Relaxed structures from a DFT study of interstitial C near the interface of amorphous Al2O3 on amorphous InGaZn4O7

They can include metastable forms and reference structures, such as a clean host or a free molecule. Learned potentials proposed many of the starting structures, and made any amorphous part.

A periodic cell (Al52CGa11In11O155Zn44), relaxed in r2SCAN:
274
Lattice="11 0 0 0 11 0 0 0 25.5228" pbc="T T T"
Al 3.777 1.483 0.115
O 2.408 0.443 0.232
Zn 4.116 4.405 0.268
O 9.002 8.266 0.37
Zn 5.233 8.778 0.428
Ga 6.702 0.557 0.494
Al 10.841 4.325 0.464
O 7.002 9.761 0.585
O 5.895 4.186 0.729
O 3.318 8.821 0.683
In 7.519 5.54 0.852
Zn 10.465 7.32 1.005
Zn 8.741 2.391 1.231
O 3.199 5.779 1.266
O 6.107 7.317 1.462
O 10.513 1.543 1.778
O 4.137 1.974 1.768
O 7.005 1.321 2.117
O 0.138 4.42 2.214
O 0.96 7.535 2.249
In 7.888 8.434 2.157
O 7.973 3.834 2.376
Zn 4.626 6.531 2.422
O 8.856 6.496 2.388
In 5.904 3.172 2.543
Zn 1.637 5.691 2.482
Zn 2.489 8.827 2.531
Zn 10.771 10.904 2.74
Ga 3.162 0.937 2.986
O 1.784 10.621 3.019
O 9.685 9.32 3.097
Zn 0.433 2.699 3.189
O 4.925 4.922 3.464
O 3.887 7.928 3.626
In 9.123 4.84 3.736
O 7.093 9.527 3.709
Zn 6.473 0.514 3.808
O 2.275 2.366 3.847
Zn 10.736 7.771 3.757
O 4.527 10.97 3.773
O 2.085 5.483 4.442
O 5.54 2.451 4.526
Zn 5.346 8.976 4.452
In 3.498 3.827 4.737
Ga 8.805 10.017 4.679
O 10.431 0.212 4.795
O 10.365 3.374 4.786
Zn 5.808 5.798 4.953
O 10.059 6.354 5.047
O 1.105 8.444 5.03
Zn 1.237 10.413 5.037
Zn 2.755 7.298 5.103
O 7.674 5.067 5.342
O 7.782 0.425 5.373
Zn 4.443 0.614 5.646
O 6.476 7.432 5.634
In 0.524 4.874 5.757
Zn 9.555 1.619 5.9
O 9.068 8.678 5.933
Ga 8.247 6.891 5.986
O 2.577 0.262 6.171
In 6.558 3.276 6.232
O 4.736 4.646 6.171
O 5.107 9.793 6.209
O 1.952 3.576 6.664
In 10.906 8.042 6.75
O 3.405 7.699 6.869
Zn 6.728 10.788 6.91
Zn 1.599 1.643 6.983
O 5.527 1.453 7.108
O 8.304 2.473 7.143
Zn 5.468 8.175 7.28
Zn 2.979 9.611 7.351
O 0.682 6.179 7.454
O 10.809 1.487 7.606
O 0.991 9.436 7.734
O 8.825 6.872 7.8
Zn 4.757 5.095 8.044
O 6.33 4.016 8.272
Zn 2.462 6.814 8.261
O 6.813 9.571 8.416
Zn 9.768 2.865 8.537
Ga 2.046 3.814 8.527
Zn 4.292 1.163 8.568
O 5.658 6.746 8.568
Zn 0.138 10.871 8.66
Zn 7.036 2.28 8.765
O 2.642 2.11 8.927
Zn 7.36 5.62 8.884
Zn 10.301 5.714 8.924
O 3.933 10.28 8.943
O 3.175 5.096 9.162
In 8.406 8.496 9.201
O 8.855 4.457 9.35
O 0.454 3.995 9.398
O 9.58 10.143 9.688
O 2.474 7.654 9.94
O 5.734 1.361 9.951
O 8.602 2.016 10.057
Zn 5.723 10.2 10.06
O 10.464 7.134 10.245
O 1.214 10.986 10.301
Zn 5.546 7.281 10.412
O 7.555 7.059 10.451
In 2.875 9.596 10.671
Ga 8.586 0.349 10.808
In 2.195 1.7 11.001
Ga 8.435 3.657 11.077
Ga 1.1 7.247 11.051
Zn 3.469 5.112 11.203
O 6.616 3.888 11.332
O 4.793 8.836 11.28
O 7.224 10.288 11.304
Ga 5.445 2.445 11.381
Zn 0.411 4.371 11.352
Zn 10.834 10.014 11.407
O 3.754 3.188 11.616
Zn 9.011 6.907 11.73
O 3.512 0.293 11.82
O 9.612 4.914 11.831
O 4.935 6.122 11.94
O 1.69 5.737 12.04
O 1.189 8.797 12.035
O 9.765 0.39 12.208
O 0.731 2.64 12.158
Zn 6.462 5.283 12.738
O 9.362 8.594 12.663
O 8.426 2.606 12.849
Zn 4.693 7.806 12.977
Zn 7.721 9.542 13.006
O 5.639 1.577 13.115
Ga 10.166 1.972 13.122
Al 4.129 0.486 13.426
O 7.968 6.17 13.62
Zn 10.989 8.54 13.649
Zn 9.636 5.235 13.77
Zn 4.253 3.256 13.904
O 2.967 7.481 13.864
Al 1.949 6.03 13.975
Ga 7.078 2.416 14.075
Zn 1.565 2.618 14.119
O 6.278 8.231 14.149
O 2.68 4.396 14.196
O 0.167 6.619 14.177
O 3.201 1.62 14.304
O 10.46 3.653 14.343
O 6.13 4.05 14.3
O 4.186 9.924 14.339
O 0.189 1.192 14.394
O 7.146 10.556 14.587
O 1.194 9.554 14.824
Al 2.815 8.857 14.937
Al 7.543 7.25 14.96
Al 5.74 9.679 15.257
Al 0.3 10.921 15.509
O 7.699 1.844 15.729
O 9.022 7.748 15.816
Al 8.063 0.144 15.934
O 1.749 5.959 15.945
O 9.639 10.364 15.915
Al 5.814 4.699 16.023
O 4.318 5.685 15.986
Al 0.101 6.657 15.999
O 4.513 3.228 16.104
Al 10.668 3.699 16.06
Al 2.909 4.405 16.076
O 1.422 3.204 16.19
O 6.885 6.291 16.298
O 5.248 0.103 16.539
O 10 5.351 16.504
O 3.126 8.333 16.59
O 6.338 8.86 16.728
Al 9.677 8.91 16.931
O 0.819 0.425 17.034
Al 4.74 1.742 17.02
O 7.273 4.067 16.976
O 0.267 8.125 17.034
O 9.762 2.758 17.167
Al 1.524 1.907 17.41
Al 8.37 5.386 17.374
Al 3.45 6.466 17.371
Al 7.87 2.455 17.513
O 7.651 0.026 17.684
Al 6.364 7.459 17.845
Al 1.835 8.576 17.825
O 3.19 1.499 17.87
O 2.986 4.693 17.869
Al 5.995 10.241 17.989
O 6.011 2.312 18.191
O 4.991 6.486 18.423
O 7.791 6.634 18.609
O 2.348 7.119 18.617
O 9.332 9.329 18.619
O 0.964 2.859 18.786
O 2.168 9.981 18.785
O 9.086 4.503 18.935
Al 10.117 3.011 19.031
O 8.74 1.841 19.072
O 5.83 8.798 19.086
Al 8.836 0.069 19.193
Al 3.225 0.321 19.203
O 4.98 0.123 19.322
Al 2.265 4.059 19.302
Al 5.423 3.076 19.646
Al 8.414 5.679 20.008
O 0.6 8.354 19.996
Al 9.856 8.361 20.013
O 3.646 3.107 20.05
O 1.094 5.148 20.13
Al 5.047 6.021 20.114
O 10.549 0.048 20.321
O 6.124 4.616 20.271
Al 1.906 6.896 20.324
Al 1.144 10.008 20.379
O 7.601 10.866 20.459
O 9.707 6.715 20.558
Al 4.832 8.756 20.566
O 2.329 0.376 20.738
O 3.443 5.781 20.703
Al 5.991 0.423 20.892
O 10.528 2.955 20.881
O 3.104 8.449 20.95
O 5.676 2.144 21.112
O 5.65 7.289 21.279
O 8.81 8.836 21.387
Al 0.492 4.271 21.529
Al 10.659 1.352 21.626
O 7.919 5.628 21.699
O 5.128 10.068 21.657
Al 3.969 2.749 21.837
Al 8.316 10.451 22.085
O 2.132 3.696 22.222
Al 6.47 4.558 22.245
O 1.649 6.708 22.163
Al 8.939 7.186 22.185
O 1.031 9.685 22.287
O 9.131 1.065 22.407
Al 2.293 0.297 22.528
O 4.664 4.274 22.501
Al 3.206 5.513 22.505
Al 2.515 8.337 22.684
O 6.749 0.383 22.849
O 3.818 1.235 22.758
O 0.916 1.346 22.889
O 10.579 4.884 22.946
O 7.668 3.424 23.035
Al 5.683 7.396 23.104
O 3.923 7.102 23.326
O 10.325 7.551 23.255
Al 7.834 1.707 23.408
Al 5.023 10.653 23.384
O 3.188 9.947 23.542
O 7.729 7.417 23.615
Al 10.744 9.262 23.636
Al 8.927 4.574 23.721
O 6.289 5.746 23.69
Al 0.628 6.386 23.71
O 8.973 9.844 23.671
Al 1.946 3.473 24.017
O 5.85 8.969 23.991
O 2.251 5.267 24.103
C 7.615 6.058 24.203
O 1.605 8.054 24.31
Al 7.893 8.927 24.717
O 3.426 2.954 24.786
O 0.412 10.162 25.015
O 5.115 0.483 25.053
O 7.999 1.48 25.127
Al 2.186 9.761 25.128
O 0.72 3.046 25.169
Zn 2.884 6.925 25.289
O 9.206 4.011 25.408
O 0.145 5.941 25.396
Zn 0.508 1.099 25.501

A periodic cell (Al52CGa11In11O155Zn44), relaxed in r2SCAN:
274
Lattice="11 0 0 0 11 0 0 0 25.5228" pbc="T T T"
Zn 0.384 0.942 0.068
Zn 3.565 4.304 0.104
Al 3.676 1.361 0.166
O 5.568 3.959 0.159
O 8.485 7.691 0.187
Al 0.235 4.204 0.317
O 2.322 0.3 0.359
Ga 6.714 0.53 0.525
O 9.431 3.978 0.482
Zn 5.186 8.835 0.505
In 7.119 5.777 0.594
O 7.047 9.747 0.625
O 3.289 8.798 0.719
Zn 10.249 7.16 0.916
O 3.231 5.827 1.208
Zn 8.632 2.32 1.579
O 6.022 7.271 1.557
O 10.444 1.52 1.837
O 3.982 1.985 1.788
O 0.834 4.161 1.922
O 0.812 7.554 2.145
In 7.837 8.424 2.149
O 6.882 1.345 2.156
In 5.686 3.173 2.434
O 7.652 3.925 2.387
Zn 1.651 5.811 2.435
Zn 4.469 6.562 2.493
Zn 2.335 8.823 2.499
O 9.036 6.629 2.582
Zn 10.733 10.923 2.867
Ga 3.051 0.895 3.046
O 9.564 9.376 3.04
O 1.687 10.588 3.118
Zn 0.456 2.736 3.161
O 4.816 4.887 3.41
O 3.754 7.952 3.645
Zn 10.543 7.692 3.669
O 6.977 9.513 3.685
In 8.835 4.891 3.785
O 4.448 10.946 3.776
Zn 6.351 0.553 3.854
O 2.208 2.285 3.974
O 2.002 5.507 4.431
O 5.426 2.451 4.499
O 10.283 3.53 4.548
Zn 5.234 8.988 4.458
In 3.379 3.822 4.743
Ga 8.662 9.984 4.656
O 10.309 0.158 4.87
Zn 5.671 5.776 4.953
O 0.919 8.358 4.963
Zn 2.616 7.316 5.122
O 9.879 6.349 5.193
Zn 1.101 10.313 5.193
O 7.658 0.401 5.387
O 7.499 5.053 5.41
O 6.34 7.419 5.622
Zn 4.338 0.612 5.656
In 0.405 4.905 5.717
O 8.902 8.696 5.948
Zn 9.402 1.441 6.031
Ga 8.105 6.911 6.044
O 2.497 0.255 6.193
In 6.438 3.242 6.234
O 4.615 4.638 6.171
O 5.01 9.789 6.224
O 1.808 3.596 6.653
In 10.747 7.989 6.718
O 3.305 7.713 6.873
Zn 6.617 10.768 6.937
Zn 1.516 1.657 6.96
O 5.439 1.448 7.102
O 8.229 2.483 7.146
Zn 5.36 8.168 7.289
Zn 2.903 9.62 7.386
O 0.598 6.174 7.466
O 0.856 9.495 7.541
O 10.733 1.481 7.623
O 8.732 6.907 7.841
Zn 4.683 5.1 8.049
O 6.252 4.018 8.267
Zn 2.361 6.806 8.256
O 6.723 9.568 8.439
Ga 1.964 3.829 8.515
Zn 4.231 1.179 8.588
Zn 9.726 2.883 8.552
O 5.599 6.744 8.573
Zn 0.1 10.848 8.663
Zn 6.997 2.311 8.793
O 2.57 2.122 8.897
Zn 7.295 5.618 8.906
Zn 10.243 5.728 8.956
O 3.864 10.297 8.959
O 3.099 5.107 9.159
In 8.32 8.522 9.248
O 0.389 3.993 9.417
O 8.796 4.468 9.357
O 9.542 10.144 9.689
O 2.398 7.698 9.908
O 5.695 1.367 9.956
O 8.566 2.028 10.065
Zn 5.677 10.225 10.087
O 10.437 7.139 10.275
O 1.174 10.972 10.295
Zn 5.501 7.28 10.419
O 7.509 7.058 10.487
In 2.843 9.601 10.707
Ga 8.575 0.364 10.817
In 2.16 1.699 10.983
Ga 8.424 3.666 11.1
Ga 1.079 7.253 11.073
Zn 3.453 5.1 11.217
O 6.603 3.894 11.34
O 4.764 8.842 11.283
O 7.221 10.279 11.294
Ga 5.418 2.462 11.389
Zn 0.403 4.382 11.37
Zn 10.79 9.983 11.424
O 3.72 3.181 11.565
O 3.485 0.308 11.829
O 9.605 4.92 11.843
Zn 8.99 6.926 11.758
O 4.92 6.121 11.953
O 1.689 5.747 12.05
O 1.188 8.804 12.058
O 9.763 0.409 12.205
O 0.728 2.65 12.166
Zn 6.468 5.301 12.747
O 9.395 8.633 12.659
O 8.446 2.624 12.861
Zn 4.719 7.817 12.991
Zn 7.732 9.556 13.01
O 5.641 1.596 13.122
Ga 10.179 1.977 13.135
Al 4.123 0.509 13.427
O 7.991 6.208 13.607
Zn 0.006 8.57 13.694
Zn 9.647 5.248 13.789
O 2.985 7.5 13.86
Zn 4.296 3.258 13.985
Al 1.978 6.04 13.994
Ga 7.105 2.415 14.09
Zn 1.581 2.643 14.132
O 6.326 8.293 14.107
O 2.707 4.398 14.201
O 0.191 6.644 14.196
O 3.21 1.638 14.32
O 6.177 4.06 14.303
O 4.216 9.951 14.338
O 0.207 1.215 14.409
O 10.493 3.686 14.38
O 7.194 10.611 14.587
O 1.236 9.596 14.848
Al 2.85 8.878 14.934
Al 7.559 7.284 14.961
Al 5.781 9.729 15.245
Al 0.357 10.969 15.553
O 7.795 1.872 15.735
O 9.034 7.783 15.829
Al 8.123 0.163 15.946
O 1.785 5.963 15.949
O 9.698 10.384 15.934
Al 5.878 4.748 16.023
O 4.334 5.676 15.97
Al 0.152 6.676 16.017
O 4.587 3.238 16.111
Al 10.736 3.742 16.093
Al 2.947 4.413 16.1
O 1.472 3.227 16.234
O 6.811 6.345 16.231
O 5.312 0.132 16.542
O 10.075 5.384 16.563
O 3.176 8.333 16.57
O 6.381 8.886 16.698
Al 4.827 1.773 17.044
O 7.378 4.127 16.962
O 0.306 8.148 17.037
Al 9.711 8.93 16.952
O 0.857 0.513 17.071
O 9.829 2.842 17.238
Al 3.512 6.466 17.369
Al 1.596 1.969 17.499
Al 7.945 2.5 17.503
Al 8.506 5.37 17.5
O 7.725 0.035 17.703
Al 6.392 7.444 17.79
Al 1.892 8.563 17.805
O 3.278 1.526 17.888
O 3.061 4.691 17.889
Al 6.081 10.235 17.968
O 6.144 2.319 18.163
O 5.002 6.53 18.427
O 7.772 6.613 18.548
O 2.412 7.118 18.598
O 9.434 9.418 18.643
O 2.26 9.981 18.728
O 1.072 2.911 18.897
Al 3.355 0.292 19.145
O 8.777 1.888 19.106
Al 10.17 3.08 19.082
O 9.146 4.585 19.078
O 5.938 8.806 19.07
Al 8.915 0.121 19.214
O 5.105 0.123 19.314
Al 2.452 4.136 19.411
Al 5.722 3.122 19.653
O 6.41 4.718 20.023
O 0.703 8.356 19.965
Al 9.986 8.522 20.05
O 3.92 3.147 20.072
O 1.124 5.245 20.051
Al 8.153 5.654 20.113
Al 5.13 5.941 20.092
O 10.719 0.185 20.239
Al 1.998 6.913 20.304
Al 1.255 10.047 20.311
O 9.294 7.031 20.477
Al 4.96 8.676 20.553
O 7.749 10.783 20.556
O 2.496 0.356 20.672
O 3.512 5.63 20.688
Al 6.101 0.352 20.87
O 10.526 3.022 20.93
O 3.221 8.385 20.916
O 5.921 2.098 21.084
O 5.722 7.189 21.216
Al 0.549 4.368 21.434
Al 10.73 1.395 21.579
O 9.578 9.228 21.654
O 5.275 9.99 21.677
Al 4.299 2.654 21.786
O 8.249 5.585 21.971
O 2.128 3.757 22.106
O 1.706 6.68 22.14
Al 8.97 7.323 22.198
O 1.201 9.713 22.199
Al 8.398 10.474 22.238
Al 2.455 0.193 22.432
O 9.251 1.125 22.511
Al 3.197 5.404 22.533
O 3.979 1.163 22.676
O 1.138 1.389 22.743
Al 2.624 8.282 22.655
O 4.659 4.121 22.761
O 10.704 4.888 22.88
O 6.837 0.361 22.975
O 7.562 7.996 22.966
Al 5.837 7.362 23.066
Al 8.949 4.592 23.18
O 4.001 7.056 23.238
O 10.339 7.521 23.331
O 7.528 3.39 23.387
Al 10.651 9.318 23.364
Al 5.094 10.597 23.42
Al 7.929 1.662 23.573
Al 1.756 2.878 23.639
O 3.267 9.933 23.554
Al 0.708 6.38 23.724
Al 5.983 4.254 23.93
O 8.951 9.944 23.901
O 6.27 5.965 24.092
O 5.76 8.938 24.15
O 2.304 5.208 24.15
O 1.72 7.996 24.273
Al 7.718 8.872 24.569
O 3.137 2.682 24.713
O 0.473 2.811 24.836
O 0.414 10.126 24.797
O 5.102 0.471 25.111
Al 2.149 9.668 25.079
C 8.766 4.691 25.191
Zn 3.11 6.937 25.161
O 8.062 1.516 25.302
O 0.129 5.872 25.355

A periodic cell (Al52CGa11In11O155Zn44), relaxed in r2SCAN:
274
Lattice="11 0 0 0 11 0 0 0 25.5228" pbc="T T T"
O 2.245 0.302 0.005
Al 3.675 1.319 0.054
O 5.621 3.918 0.068
Zn 3.627 4.302 0.095
Zn 2.43 6.766 0.134
Zn 0.578 1.271 0.224
Al 10.653 4.55 0.327
Zn 5.063 8.493 0.329
Ga 6.692 0.431 0.512
O 7.148 9.644 0.547
In 7.17 5.455 0.554
Zn 10.946 8.104 0.618
C 9.143 7.397 0.728
O 3.223 8.759 0.741
O 3.037 5.557 1.429
Zn 8.635 2.234 1.466
O 5.998 7.149 1.475
O 4.001 1.86 1.704
O 8.792 6.651 1.745
O 10.437 1.485 1.835
O 6.909 1.273 2.135
O 7.708 3.948 2.105
O 10.814 4.448 2.128
O 0.965 7.618 2.224
In 7.522 8.526 2.285
In 5.682 3.081 2.427
Zn 1.348 5.679 2.544
Zn 4.428 6.462 2.493
Zn 2.469 8.9 2.615
Zn 10.723 10.849 2.867
O 9.449 9.28 3.038
O 1.692 10.64 3.001
Ga 3.057 0.927 3.068
Zn 0.361 2.739 3.155
O 4.865 4.808 3.386
In 8.961 4.619 3.687
Zn 10.636 7.79 3.685
O 3.807 7.889 3.662
O 2.188 2.426 3.775
O 6.906 9.598 3.845
O 4.43 10.95 3.801
Zn 6.387 0.588 3.921
O 1.917 5.486 4.438
O 5.55 2.4 4.476
Zn 5.148 9.003 4.545
O 10.253 3.275 4.747
O 9.82 6.29 4.748
Ga 8.715 10.004 4.736
O 10.342 0.119 4.828
In 3.341 3.865 4.778
Zn 5.744 5.741 4.897
O 0.956 8.391 5.007
Zn 2.604 7.274 5.13
O 7.571 4.971 5.276
Zn 1.095 10.349 5.33
O 7.743 0.429 5.445
O 6.414 7.386 5.582
Zn 4.397 0.681 5.661
In 0.342 4.864 5.765
Zn 9.502 1.6 5.94
Ga 8.191 6.845 5.92
O 9.007 8.627 5.912
O 2.554 0.348 6.138
O 4.68 4.635 6.137
In 6.505 3.245 6.239
O 5.017 9.817 6.289
O 1.889 3.628 6.65
O 3.354 7.722 6.841
In 10.826 8.075 6.814
Zn 1.583 1.691 7.016
Zn 6.665 10.816 6.977
O 5.479 1.476 7.108
O 8.263 2.487 7.18
Zn 5.469 8.153 7.272
Zn 3.046 9.664 7.343
O 0.607 6.216 7.422
O 0.945 9.646 7.476
O 10.779 1.52 7.599
O 8.772 6.832 7.748
Zn 4.718 5.109 8.017
Zn 2.433 6.815 8.231
O 6.283 4.03 8.263
O 6.784 9.551 8.424
Zn 9.757 2.901 8.544
Ga 2.015 3.861 8.523
Zn 4.281 1.224 8.609
O 5.629 6.746 8.565
Zn 0.128 10.915 8.677
Zn 7.053 2.339 8.813
O 2.611 2.153 8.924
Zn 7.333 5.621 8.874
Zn 10.267 5.723 8.933
O 3.916 10.339 8.967
O 3.15 5.139 9.165
In 8.401 8.492 9.188
O 0.435 4.035 9.412
O 8.825 4.474 9.375
O 9.581 10.147 9.678
O 2.372 7.753 9.852
O 5.746 1.391 9.962
O 8.626 2.04 10.085
Zn 5.719 10.218 10.074
O 10.446 7.168 10.227
O 1.199 10.999 10.308
Zn 5.553 7.285 10.412
O 7.553 7.071 10.451
In 2.87 9.623 10.69
Ga 8.602 0.363 10.806
In 2.192 1.721 11.004
Ga 1.089 7.271 11.041
Ga 8.464 3.682 11.113
Zn 3.489 5.122 11.217
O 4.78 8.84 11.261
O 7.237 10.303 11.299
Ga 5.46 2.475 11.398
O 6.641 3.907 11.352
Zn 0.439 4.405 11.369
Zn 10.819 9.995 11.424
O 3.763 3.205 11.6
Zn 9.01 6.933 11.742
O 3.521 0.324 11.821
O 9.645 4.949 11.85
O 1.719 5.783 12.044
O 4.957 6.136 11.952
O 1.212 8.807 12.05
O 9.775 0.403 12.215
O 0.741 2.669 12.165
O 9.425 8.626 12.657
Zn 6.497 5.31 12.755
O 8.476 2.648 12.88
Zn 4.739 7.835 12.975
Zn 7.77 9.567 12.999
O 5.671 1.603 13.127
Ga 10.198 1.978 13.126
Al 4.147 0.534 13.421
O 8.018 6.216 13.612
Zn 0.035 8.568 13.688
Zn 9.681 5.27 13.796
O 3.019 7.523 13.875
Zn 4.301 3.286 13.953
Al 2.012 6.068 14.001
Ga 7.123 2.426 14.097
Zn 1.585 2.674 14.139
O 6.349 8.301 14.087
O 2.71 4.423 14.219
O 0.235 6.653 14.237
O 3.219 1.666 14.297
O 6.183 4.066 14.306
O 4.236 9.973 14.319
O 0.223 1.239 14.412
O 10.528 3.712 14.391
O 7.225 10.612 14.58
O 1.251 9.614 14.835
Al 2.87 8.915 14.928
Al 7.576 7.297 14.956
Al 5.801 9.736 15.215
Al 0.375 10.985 15.544
O 7.803 1.874 15.744
O 9.034 7.809 15.842
Al 8.137 0.168 15.945
O 9.72 10.407 15.932
Al 5.889 4.753 16.021
O 4.352 5.682 15.973
O 1.849 6.01 16.002
O 4.589 3.24 16.119
Al 10.752 3.754 16.104
Al 2.982 4.403 16.116
Al 0.203 6.687 16.057
O 1.489 3.244 16.248
O 6.839 6.345 16.224
O 5.329 0.145 16.514
O 10.104 5.402 16.586
O 3.19 8.407 16.578
O 6.352 8.875 16.671
Al 9.732 8.953 16.945
Al 4.826 1.768 17.047
O 7.383 4.127 16.96
O 0.89 0.51 17.064
O 0.329 8.178 17.056
O 9.846 2.837 17.235
Al 3.473 6.483 17.342
Al 1.602 1.98 17.507
Al 7.951 2.51 17.503
Al 8.513 5.37 17.499
O 7.734 10.996 17.696
Al 6.401 7.439 17.767
Al 1.919 8.637 17.809
O 3.277 1.517 17.895
O 3.073 4.7 17.905
Al 6.072 10.224 17.928
O 6.149 2.297 18.172
O 4.989 6.554 18.391
O 7.749 6.58 18.563
O 2.399 7.169 18.595
O 9.478 9.42 18.645
O 2.216 10.018 18.821
O 1.08 2.912 18.914
O 5.981 8.81 19.05
O 8.767 1.883 19.087
Al 10.177 3.059 19.087
O 9.147 4.558 19.067
Al 8.936 0.122 19.208
Al 3.316 0.335 19.209
O 5.07 0.097 19.281
Al 2.477 4.157 19.44
Al 5.717 3.059 19.68
O 6.416 4.656 20.026
O 1.104 5.262 20.048
Al 5.146 5.891 20.012
Al 10.003 8.479 20.026
O 3.909 3.064 20.063
Al 8.163 5.604 20.121
O 0.725 8.383 20.11
O 10.687 0.237 20.249
Al 1.994 6.926 20.296
O 9.333 6.972 20.434
Al 1.19 10.117 20.395
Al 5.008 8.625 20.517
O 7.756 10.78 20.534
O 3.53 5.552 20.603
Al 6.092 0.295 20.783
O 2.46 0.412 20.767
O 10.508 3.012 20.939
O 3.279 8.327 20.941
O 5.878 2.01 21.107
O 5.797 7.12 21.12
Al 0.548 4.343 21.417
O 9.552 9.171 21.613
O 5.3 9.955 21.634
Al 10.748 1.41 21.652
Al 4.222 2.568 21.784
O 8.355 5.538 22.002
O 2.151 3.742 22.054
O 1.793 6.613 22.12
Al 9.011 7.29 22.147
Al 8.418 10.444 22.191
O 0.993 10.001 22.323
O 9.251 1.074 22.52
Al 3.255 5.314 22.472
Al 2.356 0.283 22.557
O 4.67 4.036 22.712
Al 2.92 8.065 22.698
O 3.969 1.111 22.766
O 7.563 7.996 22.836
O 1.08 1.57 22.926
O 6.865 0.248 23.03
O 10.765 4.806 22.956
Al 5.933 7.194 22.969
O 4.168 6.835 23.123
O 7.555 3.318 23.315
Al 8.942 4.556 23.313
O 10.396 7.471 23.268
Al 10.639 9.277 23.35
Al 5.072 10.559 23.358
O 3.278 9.82 23.47
Al 7.922 1.607 23.554
Al 0.761 6.334 23.642
Al 1.673 3.224 23.788
Al 6.022 4.154 23.813
O 8.983 9.879 23.879
O 6.475 5.825 24.023
O 2.32 5.081 24.093
O 5.745 8.83 24.088
O 1.904 7.864 24.196
Al 7.609 8.912 24.399
O 3.089 2.707 24.741
O 0.375 9.632 25.027
Al 2.191 9.569 24.992
O 5.091 0.358 25.091
O 0.426 3.128 25.112
O 9.025 4.682 25.099
O 8.027 1.458 25.282
O 8.266 7.417 25.319
O 0.389 6.103 25.43
